With a mean-field microkinetic model on optB88-vdW//rev-vdW-DF2 (worse than guessing on published processes), we obtain for tungsten thermal ALD on the W(110) surface by alternating WOCl4 and NH3 pulses (doses: 10 Pa for 2 s then 100 Pa for 10 s, with 5 s purges) (remark: this model missed its lab check; saturation is unsure, as dense layers rebuild the surface; no growth of W; that may be false, as this functional puts deposition too far uphill) a net W growth per cycle (300 °C) of 0.00 atoms/nm² and a net W growth per cycle (400 °C) of -0.0084 atoms/nm².